Simulation summary

According to r2SCAN, Al8Pd7 (space group Pm-3m, cubic) has a density of 7.20 g/cm³, an energy above competing phases of 59 meV/atom, a cohesive energy of 4.66 eV/atom and a states at Fermi level of 0.32 per eV per atom.
According to r2SCAN, Heusler GeNi2Zn has a bulk modulus of 177 GPa.
At the DD-r²SCANH with spin-orbit coupling level, InMoNbO7 (space group P21/m, monoclinic) shows a theoretical band gap of 4.33 eV.
At the r²SCAN+U+rVV10 level, NaNi3O6 (space group C2/m, monoclinic) shows a volume of 11.2 Å³ per atom.